Simulation summary

r2SCAN+rVV10 gives PdAu₃ (space group P6̄m2) an elastic constant C13 of 127.2 GPa, an elastic constant C33 of 223.8 GPa, an elastic constant C44 of 22.06 GPa, a Poisson's ratio (Hill average) of 0.411, a longitudinal speed of sound in a polycrystal of 3.507 km/s and a transverse speed of sound in a polycrystal of 1.363 km/s. DFT (PBEsol) predicts that SrMgO₂ (space group P4/mmm) has an elastic constant C13 of 58.31 GPa, an elastic constant C33 of 224.6 GPa, an elastic constant C44 of 72.38 GPa, a Poisson's ratio (Hill average) of 0.231, a longitudinal speed of sound in a polycrystal of 6.981 km/s and a transverse speed of sound in a polycrystal of 4.130 km/s. PBE+D3 gives In₂SeS (space group R3m) an elastic constant C13 of 14.00 GPa, an elastic constant C33 of 34.56 GPa and an elastic constant C44 of 10.56 GPa. DFT (PBEsol) gives Nb2Cu (space group P4/mmm) (on the lattice of Ga2Cu) an elastic constant C13 of 204.5 GPa, an elastic constant C33 of 280.1 GPa, an elastic constant C44 of 32.11 GPa, a Poisson's ratio (Hill average) of 0.415, a longitudinal speed of sound in a polycrystal of 5.675 km/s and a transverse speed of sound in a polycrystal of 2.158 km/s.